DFT results

Gd₂BiO₂(001) on an OsSb₂(010) substrate by r2SCAN+rVV10 with HSE06 band edges (remark: this method failed a lab check: a barrier's change between two metals on one substrate; 4f levels left out) => Schottky barrier height for electrons 0.151 eV, Schottky barrier height for holes 0.734 eV
YGe(001) grown on SrCO₃(100) by r2SCAN+rVV10 => closest atomic contact across the interface 2.28 Å, interface dipole 0.994 eV